Calculations on an O atom (bonded to 1 Ga and 3 Zn at 1.84 to 2.27 Å) in amorphous Ga-Zn oxide (Ga:Zn = 2:1) (defect-free, quenched sample 8) with r²SCAN (remark: such values missed their lab check; a learned potential made the glass) yield a ¹⁷O quadrupolar coupling constant C_Q of 2.65 MHz and an EFG asymmetry parameter η of 0.48.
Calculations on an O atom (bonded to 1 Ga and 2 Zn; 3.00 Å from the defect) at interstitial H (charge +1; as a hydroxyl; nearest metals Zn at 2.2 Å, Zn at 2.5 Å, Ga at 2.7 Å, Zn at 2.7 Å and Ga at 2.8 Å) in amorphous Ga-Zn-O with Ga:Zn = 1:1 with r²SCAN (remark: such values missed their lab check; a learned potential made the glass; includes a lasting rearrangement of the glass) yield a ¹⁷O quadrupolar coupling constant C_Q of 4.82 MHz and an EFG asymmetry parameter η of 0.24.
Calculations on an O atom (neighbours Ga at 1.91 Å (which has 4 O), Zn at 1.96 Å (4 O), Zn at 2.11 Å (4 O), In at 2.20 Å (5 O); 2.18 Å from the defect) at an O vacancy (charge +2; the missing O was bonded to 3 Ga and 1 Zn; nearest metals Ga at 2.1 Å, Ga at 2.3 Å, Ga at 2.3 Å, Zn at 2.4 Å and Ga at 3.0 Å) in non-crystalline In–Ga–Zn oxide with [In]:[Ga]:[Zn] = 1:3:2 with r²SCAN (remark: such values missed their lab check; a learned potential made the glass) yield a ¹⁷O quadrupolar coupling constant C_Q of -2.40 MHz and an EFG asymmetry parameter η of 0.81.
Calculations on an O atom (bonded to 3 Ga; 2.03 Å from the defect) at interstitial H (charge -1; as a hydroxyl; nearest metals In at 2.6 Å, In at 2.6 Å, Ga at 2.7 Å, In at 2.7 Å and Ga at 3.0 Å) in amorphous In-Ga-Zn oxide (In:Ga:Zn = 3:2:1) with HSE06 on r²SCAN geometries (remark: such values missed their lab check; a learned potential made the glass; it may ionize in a larger cell; metals trap two of the electrons, and in HSE06 such forms are almost never as stable as charge +1) yield a ¹⁷O quadrupolar coupling constant C_Q of 5.11 MHz.
Calculations on an O atom (neighbours Zn at 1.96 Å (which has 4 O), Zn at 1.99 Å (3 O), Zn at 2.06 Å (4 O), Zn at 2.10 Å (5 O); 2.49 Å from the defect) at an O vacancy (charge 0; the missing O was bonded to 1 Ga and 2 Zn; nearest metals Zn at 1.6 Å, Zn at 1.6 Å, Ga at 1.6 Å, Zn at 3.2 Å and Zn at 3.4 Å) in amorphous Ga-Zn-O with Ga:Zn = 1:5 with LAK on r²SCAN geometries (remark: such values missed their lab check; a learned potential made the glass) yield a ¹⁷O quadrupolar coupling constant C_Q of 3.38 MHz and an EFG asymmetry parameter η of 0.64.
With r²SCAN, we obtain for an O atom (bonded to 3 In at 2.08 to 2.14 Å) in amorphous In-Ga-Zn oxide (In:Ga:Zn = 10:1:1) (defect-free, quenched sample 6) (remark: such values missed their lab check; a learned potential made the glass; the sign means little, as η is near 1) a ¹⁷O quadrupolar coupling constant C_Q of -5.19 MHz and an EFG asymmetry parameter η of 0.96.
With HSE06 on r²SCAN geometries, we obtain for an O atom (neighbours Ga at 1.79 Å (which has 4 O), Ga at 1.84 Å (4 O), Ga at 1.95 Å (6 O); 3.03 Å from the defect) at an O vacancy holding one H (charge +1; as H on metal; the missing O was bonded to 4 Ga; nearest metals Ga at 1.9 Å, Ga at 2.1 Å, Ga at 2.5 Å, Ga at 2.7 Å and Ga at 3.0 Å) in amorphous In-Ga-O with In:Ga = 1:5 (remark: such values missed their lab check; a learned potential made the glass; the structure isn't a minimum in HSE06; includes a lasting rearrangement of the glass) a ¹⁷O quadrupolar coupling constant C_Q of 5.44 MHz and an EFG asymmetry parameter η of 0.48.
With HSE06 on r²SCAN geometries, we obtain for an O atom (bonded to 2 In and 1 Ga at 1.83 to 2.12 Å) in amorphous In-Ga-O with In:Ga = 1:2 (defect-free, quenched sample 4) (remark: such values missed their lab check; a learned potential made the glass) a ¹⁷O quadrupolar coupling constant C_Q of 6.06 MHz.
Calculations on an O atom (bonded to 1 In, 1 Ga and 2 Zn; 3.23 Å from the defect) at interstitial H (charge +1; as a hydroxyl; nearest metals Zn at 2.4 Å, Zn at 2.6 Å, Zn at 2.8 Å, Ga at 2.9 Å and In at 3.0 Å) in non-crystalline In–Ga–Zn oxide with [In]:[Ga]:[Zn] = 1:1:2 with r²SCAN (remark: such values missed their lab check; a learned potential made the glass; includes a lasting rearrangement of the glass) yield a ¹⁷O quadrupolar coupling constant C_Q of 4.10 MHz and an EFG asymmetry parameter η of 0.30.
Calculations on an O atom (bonded to 3 Zn; 2.63 Å from the defect) at an O vacancy (charge 0; the missing O was bonded to 3 Zn; nearest metals Zn at 1.5 Å, Zn at 1.7 Å, Zn at 1.7 Å, Zn at 2.9 Å and Zn at 3.2 Å) in amorphous In-Zn-O with In:Zn = 1:2 with LAK on r²SCAN geometries (remark: such values missed their lab check; a learned potential made the glass) yield a ¹⁷O quadrupolar coupling constant C_Q of 4.59 MHz.
Calculations on an O atom (bonded to 3 In and 1 Zn at 1.96 to 2.22 Å) in non-crystalline In–Ga–Zn oxide with [In]:[Ga]:[Zn] = 5:1:6 (defect-free, quenched sample 7) with HSE06 on r²SCAN geometries (remark: such values missed their lab check; a learned potential made the glass) yield a ¹⁷O quadrupolar coupling constant C_Q of 3.70 MHz.
With HSE06 on r²SCAN geometries, we obtain for an O atom (bonded to 3 In and 1 Zn; 3.14 Å from the defect) at interstitial H (charge +1; as a hydroxyl; nearest metals Ga at 2.3 Å, Ga at 2.6 Å, In at 2.7 Å, Zn at 3.2 Å and In at 3.2 Å) in non-crystalline In–Ga–Zn oxide with [In]:[Ga]:[Zn] = 4:1:1 (remark: such values missed their lab check; a learned potential made the glass) a ¹⁷O quadrupolar coupling constant C_Q of -3.20 MHz.